Simulation summary

- SrYAgS3 in P21/m: r2SCAN C11 72.3 GPa, C12 31.3 GPa, C13 39.9 GPa, C22 121 GPa, C23 34.7 GPa, C33 102 GPa
- HPO3 in P2_1/c: r²SCAN+rVV10 effective electron mass at 4° to the c direction 0.35 mₑ, electron mass parallel to the b-axis 0.81 mₑ, electron effective mass m* along a direction tilted 4° from the reciprocal axis a* 0.84 mₑ
- BaFeAs2O8 in C2/m: r²SCAN+U shifted to the HSE06 gap 589 nm refractive index along an indicatrix axis inclined at 3° to b 2.32, real part of the refractive index at 589 nm with the electric field 38° off the a axis 2.57, refractive index at 45° from [001] at a wavelength of 589 nm 2.72
- Pd2RhMg3Y3 in P-62m: r2SCAN Y 4d orbital occupancy per atom 2.1, barycentre of the filled part of the Y 4d band referenced to the Fermi energy -2.14 eV, Rh 4d orbital occupancy per atom 8.8, barycentre of the filled part of the Rh 4d band referenced to the Fermi energy -2.33 eV, Pd 4d orbital occupancy per atom 9.4, barycentre of the filled part of the Pd 4d band referenced to the Fermi energy -3.50 eV
- Sn4NbTi in I4/mcm: r2SCAN minimum Ti–Nb interatomic distance 2.83 Å, minimum Nb–Sn interatomic distance 2.93 Å
- MnCaOSe in Pca2_1: r2SCAN mean Bader atomic volume of calcium 13.4 Å³, mean Bader atomic volume of manganese 13.1 Å³, mean Bader atomic volume of oxygen 15.4 Å³, mean Bader atomic volume of selenium 36.8 Å³
- Cs2NpV3F12 in R-3m: r²SCAN+U saturation magnetisation μ_0M_s 0.47 T, spin polarization of the density of states at the Fermi level 100 %
- lead-tin yellow type I (Pb2SnO4) in P4_2/mbc: HSE06 computed energy gap 3.2 eV
- CaBaF5 in Pmmm: HSE06 largest absolute integrated magnetization in any F atomic sphere 0.47 μ_B
- Sn2SbO6 in P4_2/mnm: r2SCAN volume-normalized absorption cross section of a small nanosphere in water (400–700 nm) 11 μm²/μm³, volume-normalized absorption cross section of a small nanosphere in water (700–1350 nm) 18 μm²/μm³
- Zr8Co3Au in C222: r2SCAN minimum Zr–Co interatomic distance 2.65 Å, minimum Co–Au interatomic distance 2.75 Å
- RhFeSb6 in C2/m: r2SCAN net magnetic moment μ 0.0 μB/atom